DFT results

HSEsol gives the (100) surface of Hf2Co2In (P4/mbm) (10.6 Å film) (remark: doubtful: it includes the strain energy of another functional's geometry) a γ_surf of 2.10 J m-2.
HSE06 hybrid DFT predicts that the (010) surface of PbCdOCl2 (P21/c) (6.0 Å film) has a γ_surf of 0.13 J m-2.
r2SCAN meta-GGA gives the (001) surface of Ni2PtF8 (C2/m) (4.2 Å film) (remark: not the ground state) a γ_surf of 0.27 J m-2.
DFT (PBEsol) predicts that the (100) orthorhombic intermetallic Fe3Ni2 surface (Pmna, #53) (slab thickness = 6.0 Å) has a γ_surf of 2.51 J m-2.